crystal; space group; case; functional; density of electronic states g(E) within roughly 0.2 eV on either side of the Fermi level [states/eV per atom]; ⟨v_F⟩ [10⁵ m/s]
HfWCSi; #160; +1.6% equibiaxial strain in (0001), other strain components zero; WC; 0.267; 3.502